Computed values

crystal; case; theory; remark; largest eigenvalue of the on-site force-constant matrix (all other atoms held fixed) [eV/Å²]; self-force constant along the middle principal axis with the rest of the lattice frozen [eV/Å²]; smallest eigenvalue of the on-site force-constant matrix with all other atoms held fixed [eV/Å²]
sapphire (aluminium oxide); pair made of silicon substituting for aluminum and zinc substituting for aluminum, charge +1, C1 symmetry, atom: the defect's Si, with 6 O as neighbours; DFT-r2SCAN; a nearby empty level may soften the modes too much; 31.6; 28.0; 25.3